{"formula": "amorphous WO3, OH coverage 4.1 nm⁻² (native WOx model)", "case": "reaction C5H13O2Si* + H2 → C5H14O2Si + H* at a full inhibitor layer of trimethoxy(propyl)silane (bound by Si(nPr)(OMe)3 + H* → SiC5H13O2* + CH4O; 2.0 per nm²), 1.46 nm² supercell, gas pressure 10 Pa", "xc": "transition-state theory on ωB97M-V//r2SCAN+rVV10", "remark": "r2SCAN+rVV10 missed its lab check on layers' densities and losses; one patch of a glass that a learned potential made; the saddle covers only part of the step; with estimated vibrations", "log10 of the net rate per site in s⁻¹, ignoring competing reactions (150 °C)": -29.0, "log10 of the net rate per site in s⁻¹, ignoring competing reactions (250 °C)": -23.0, "log10 of the net rate per site in s⁻¹, ignoring competing reactions (350 °C)": -18.9, "log10 of the net rate per site in s⁻¹, ignoring competing reactions (450 °C)": -16.0}
{"formula": "clean NiSi(010) (Pnma setting, b the shortest axis)", "case": "reaction HfCp(NMe2)3 → Hf(C5H5)(NMe2)2* + NMe2* (with further changes of bonds; HfCp(NMe2)3 = (cyclopentadienyl)tris(dimethylamido)hafnium), 1.13 nm² supercell, gas pressure 10 Pa", "xc": "transition-state theory on rev-vdW-DF2//r2SCAN+rVV10", "remark": "this method missed its lab check on sticking probabilities; crowded by its periodic images; other bonds change too; the product can fall back, so it assumes a further step that takes 1 s; the slab has a lower form", "log10 of the net rate per site in s⁻¹, ignoring competing reactions (150 °C)": -3.1, "log10 of the net rate per site in s⁻¹, ignoring competing reactions (250 °C)": -4.3, "log10 of the net rate per site in s⁻¹, ignoring competing reactions (350 °C)": -6.9, "log10 of the net rate per site in s⁻¹, ignoring competing reactions (450 °C)": -8.8}
{"formula": "bare Ru(0001) surface", "case": "reaction [C4H9S]* + AlEt3 → Et* + [C4H9S]AlEt2 (AlEt3 = triethylaluminium) at a full inhibitor layer of butanethiol (bound by BuSH → C4H9S* + ½ H2; 5.7 per nm²), less one molecule per cell,, 1.57 nm² supercell, gas pressure 10 Pa", "xc": "transition-state theory on rev-vdW-DF2//r2SCAN+rVV10", "remark": "not checked against measurements; no saddle was found; the products lie above the transition state; with estimated vibrations", "log10 of the net rate per site in s⁻¹, ignoring competing reactions (150 °C)": -10.9, "log10 of the net rate per site in s⁻¹, ignoring competing reactions (250 °C)": -9.2, "log10 of the net rate per site in s⁻¹, ignoring competing reactions (350 °C)": -8.1}
{"formula": "disordered RuO2 layer on Ru(0001), with 3.8 OH per nm² (a model of ruthenium's native oxide)", "case": "reaction O-H* + HfCpCl3 → O-Hf(C5H5)Cl2* + HCl (HfCpCl3 = trichloro(cyclopentadienyl)hafnium), 1.57 nm² supercell, gas pressure 10 Pa", "xc": "transition-state theory on rev-vdW-DF2//r2SCAN+rVV10", "remark": "this method missed its lab check on sticking probabilities; a higher saddle may lie on the way; a structure isn't fully relaxed; includes a change of the surface's moments; its electronic state is in doubt; one patch of a glass that a learned potential made; other bonds change too; with estimated vibrations", "log10 of the net rate per site in s⁻¹, ignoring competing reactions (150 °C)": -1.8, "log10 of the net rate per site in s⁻¹, ignoring competing reactions (250 °C)": 0.4, "log10 of the net rate per site in s⁻¹, ignoring competing reactions (350 °C)": 0.1, "log10 of the net rate per site in s⁻¹, ignoring competing reactions (450 °C)": -0.1}